Computed values

We ran HSE06 + SOC on the gallium arsenide–In$_{0.1875}$Ga$_{0.8125}$As$_{0.3125}$P$_{0.375}$Sb$_{0.3125}$ heterointerface (substrate: GaAs(001)) and found that its conduction band step from GaAs to In$_{0.1875}$Ga$_{0.8125}$As$_{0.3125}$P$_{0.375}$Sb$_{0.3125}$ is 0.130 eV and its computed E$_g$(In$_{0.1875}$Ga$_{0.8125}$As$_{0.3125}$P$_{0.375}$Sb$_{0.3125}$) is 1.102 eV. When the AlGaAs (56.25% Al)–In$_{0.4375}$Al$_{0.5}$Ga$_{0.0625}$P heterointerface (substrate: GaAs(110)) is calculated with HSE06 + SOC, the conduction band step from Al$_{0.5625}$Ga$_{0.4375}$As to In$_{0.4375}$Al$_{0.5}$Ga$_{0.0625}$P is -0.156 eV.